Computed values

compound & space group & system & theory & work function φ [eV] \\
\hline
Rh5Co & P-3m1 & (10-10) surface, 9.2 Å film & r²SCAN & 4.7 \\